- FeRu, (110) film, approximately 8 Å thick, with Os on the outermost Ru sites: GGA-PBE computed energy band gap 0.0 eV
- Cs2TiBrI2Cl3 (Cm): revTPSS computed energy band gap 0.7 eV
- SnHgNP (P3m1): HSEsol computed energy band gap 0.0 eV
- ordered Ge0.25Si0.75 (P3m1), (11-20) slab, H-passivated thin film, t = 7.7 Å: DFT-LDA computed energy band gap 1.5 eV